Simulation summary

Formula; Method; log10 of the free hole concentration p in cm⁻³; Acceptor level measured from the valence-band edge [eV]; log10 of the compensating charge density in cm⁻³; Supersaturation Δμ [eV]
4H-SiC crystal grown at 2200 °C (anion share 1) with Al incorporated at 10^18.7 cm⁻³; VASP (PBEsol with hybrid band edges); 16.38; 0.354; 15.28; -1.33